Crystal  Space group  Theory  Real part of the dielectric constant at a wavelength of 633 nm  Dielectric loss factor ε″ at 633 nm wavelength
RhPt3Zn4  P4/mmm, #123  r2SCAN meta-GGA  -3.1  20
Ca4Ag5Zn2  P2/m, #10  r2SCAN meta-GGA  -12  11
Ca2LaSi4  Immm  r2SCAN meta-GGA  2.0  9.6
WRh2Zn2  Cmmm, #65  r2SCAN meta-GGA  -4.6  33
CaAlSi2  P-3m1, #164  r2SCAN meta-GGA  15  12
Sr2Pd3Au  R-3m, #166  r2SCAN meta-GGA  -2.8  23
RhPt3B2  Pm, #6  r2SCAN meta-GGA  2.4  18
ZrNb2Rh5  Pbam, #55  r2SCAN meta-GGA  4.0  31
GdPd  Cmcm  r2SCAN meta-GGA  0.52  16
Nb6WIr  Amm2  r2SCAN meta-GGA  -10  29
Hf4CuC2  Cmcm, #63  r2SCAN meta-GGA  0.23  13
TiMo8  I4/mmm, #139  r2SCAN meta-GGA  -0.13  28
Lu3Mn3Ga2Si  P-62m, #189  r2SCAN meta-GGA  -0.76  21
Zr3Ru  Immm, #71  r2SCAN meta-GGA  -1.1  27
Ir4Pt  I4/m, #87  r2SCAN meta-GGA  -24  33
WAl12  Im-3, #204  r2SCAN meta-GGA  -11  47
Ca2AuSn  P4/mmm, #123  r2SCAN meta-GGA  -9.7  9.6
Ba2AgZn3In4  P-4m2  r2SCAN meta-GGA  -5.4  16
MnNbS4  C2/m, #12  r2SCAN+rVV10  7.7  13
Nb3InB2  P63/mmc, #194  r2SCAN meta-GGA  6.1  18
LaPdAs  P63/mmc, #194  r2SCAN meta-GGA  7.7  22
Ba6Pt2S  R-3, #148  r2SCAN meta-GGA  -0.82  4.6
Y2Co3Al9  Cmcm  r2SCAN meta-GGA  12  24
CaCuSn4  Cmcm  r2SCAN meta-GGA  -14  28